{"compound": "Ga₅As₃Sb₂", "space_group": "I-4m2", "system": "(100)-oriented surface, 4.1 Å film", "method": "DFT-HSE06", "E_vac − E_VBM [eV]": 5.24}